Task: estimate the DFT-r2SCAN result for cubic diterbium trioxide.
Answer: electrons per atom (filled shells, Tb 5d) 1.2, band centre from the valence band top (filled shells, Tb 5d) -1.92 eV, electrons per atom (filled shells, O 2p) 4.9 and band centre from the valence band top (filled shells, O 2p) -1.33 eV